| Formula | Space group | System | Method | Remark | Result |
|---|---|---|---|---|---|
| Ba₂Y₂O₅ | C2/m | -1.5% uniaxial deformation along [100] | MACE-MPA-0 (machine-learned potential) | - | strain energy per atom 1.300 meV per atom; σ_uniaxial (tensile > 0) -1.558 GPa |
| Be₄Se₃O | P4̄3m | +1% uniaxial deformation along [110] | DFT (LDA) | - | strain energy per atom 0.738 meV per atom; σ_uniaxial (tensile > 0) 1.735 GPa |
| TiPdGe | P6̄2m | +0.5% uniaxial deformation along [112̄0] | PET-OMat-S (machine-learned potential) | - | strain energy per atom 0.122 meV per atom; σ_uniaxial (tensile > 0) 0.550 GPa |
| MgCO₃ (magnesium carbonate) | P321 | -1% uniaxial deformation along [0001] | DFT (r2SCAN) | - | strain energy per atom 0.584 meV per atom; σ_uniaxial (tensile > 0) -1.590 GPa |
| Cd₂Zn₂S₃Se | Cmm2 | uniaxially strained by +3.6% along [010], zero transverse strain | DFT (LDA) | - | strain energy per atom 9.601 meV per atom; σ_uniaxial (tensile > 0) 3.730 GPa |
| zinc-blende cadmium sulfide | F4̄3m | +6.75% shear deformation between [001] and [110] | PET-OMat-S (machine-learned potential) | - | strain energy per atom 9.537 meV per atom; τ_shear 1.734 GPa |
| Ba₂Rh₂Zn | R3̄m | -1.6% isotropic strain within the (0001) plane | PET-OMat-S (machine-learned potential) | - | strain energy per atom 5.223 meV per atom; mean biaxial stress (tension positive) -1.645 GPa |
| theta-alumina | - | uniaxially strained by -1.5% along [010], zero transverse strain | DFT (r2SCAN) | - | strain energy per atom 2.911 meV per atom; σ_uniaxial (tensile > 0) -6.733 GPa |
| KSbS2 | C2/c | +1.5% uniaxial strain along [010], other dimensions held | DFT (PBEsol) | - | strain energy per atom 0.358 meV per atom; σ_uniaxial (tensile > 0) 0.264 GPa |
| Sn₂HfGeN₄ | Cm | +1% uniaxial deformation along [010] | PET-MAD-S 1.6+D3(BJ) (machine-learned potential) | - | strain energy per atom 0.875 meV per atom; σ_uniaxial (tensile > 0) 1.839 GPa |
| Na3TeF | Pm-3m | -1.6% biaxial strain in the (001) plane | WC | - | strain energy per atom 2.288 meV per atom; mean biaxial stress (tension positive) -1.176 GPa |
| Ba₂Pd₂SiGe₅ | Amm2 | +3.6% shear deformation between [010] and [100] | DFT (r2SCAN) | doubtful | strain energy per atom 1.782 meV per atom |
| α-titanium | P6₃/mmc | uniaxially strained by +1% along [112̄0], zero transverse strain | MACE-MPA-0 (machine-learned potential) | - | strain energy per atom 1.025 meV per atom; σ_uniaxial (tensile > 0) 1.888 GPa |
| δ-Pd₂Al₃ | - | (112̄0)-plane biaxial strain: +2%, cell clamped out of plane | PET-OMat-S (machine-learned potential) | - | strain energy per atom 11.35 meV per atom; mean biaxial stress (tension positive) 5.348 GPa |
| rhombohedral lanthanum aluminate | - | (0001)-plane biaxial strain: -4.5%, cell clamped out of plane | PBEsol+D3(BJ) | - | strain energy per atom 77.41 meV per atom; mean biaxial stress (tension positive) -29.45 GPa |
| In5GaP4Sb2 | C222 | +0.5% uniaxial strain along [010] | DFT (PBEsol) | - | strain energy per atom 0.106 meV per atom; σ_uniaxial (tensile > 0) 0.255 GPa |
| CsLaTe₂ | R3m | +1.2% uniaxial deformation along [112̄0] | DFT (PBEsol) | - | strain energy per atom 0.491 meV per atom; σ_uniaxial (tensile > 0) 0.372 GPa |
| Cu2GeS3 | Imm2 | -2.25% uniaxial strain along [010], other dimensions held | hybrid DFT (HSE06) | - | strain energy per atom 4.040 meV per atom; σ_uniaxial (tensile > 0) -3.151 GPa |
| GaAlB₂N₄ | Pm | +1.5% isotropic strain within the (010) plane | DFT (r2SCAN) | - | strain energy per atom 7.585 meV per atom; mean biaxial stress (tension positive) 10.01 GPa |
| Ruddlesden-Popper Ba2ZrO4 | I4/mmm | -1.5% biaxial strain in the (001) plane | DFT (PBEsol) | - | strain energy per atom 5.899 meV per atom; mean biaxial stress (tension positive) -3.919 GPa |
| Al₃PAs₂ | I4̄m2 | +1% isotropic strain within the (001) plane | SG4 | - | strain energy per atom 1.444 meV per atom; mean biaxial stress (tension positive) 1.076 GPa |
| Mg2Zn3S4Te | R3m | +1.5% biaxial strain in the (0001) plane, other dimensions held | r²SCAN+rVV10+SOC | - | strain energy per atom 4.453 meV per atom; mean biaxial stress (tension positive) 2.055 GPa |
| β-aluminum titanate | - | (100)-plane biaxial strain: +1.5%, cell clamped out of plane | rigid-ion Morse (force field) | doubtful: it relaxed to a cell whose proportions differ from the given one's by over 8% | strain energy per atom 4.709 meV per atom; mean biaxial stress (tension positive) 4.668 GPa |
| PdSe₂ (palladium diselenide) | Pbca | +1% uniaxial deformation along [100] | optB86b-vdW | - | strain energy per atom 0.194 meV per atom; σ_uniaxial (tensile > 0) 0.400 GPa |